Simulation summary

[r2SCAN meta-GGA] KNaCo2O4 (I-4): cell volume per atom = 14 Å³/atom
[r2SCAN meta-GGA] hexagonal Mg3(BO3)F3 (P63/m, no. 176): electronic contribution to the dielectric constant from r2SCAN = 2.27
[PBE+U+D3] CdCl2-type nickel chloride (R-3m, no. 166): low-frequency dielectric constant = 6
[GGA-PBEsol] Rb9Ni8O17 (Imm2), compare: mixture: GGA-PBEsol atomic volume = 19.68 Å³/atom, E_f (PBEsol) = -1.126 eV/atom, highest PBEsol on-site magnetic moment = 0.74 Bohr magnetons